crystal	space group	case	theory	largest single-site spin moment (m_max) [μB]
Cl₆NiTi	P-31m	-	rev-vdW-DF2	1.349
Pr2Zr2O5S2	I4/mmm	-1.5% biaxial strain in the (001) plane	DFT-HSE06	1.902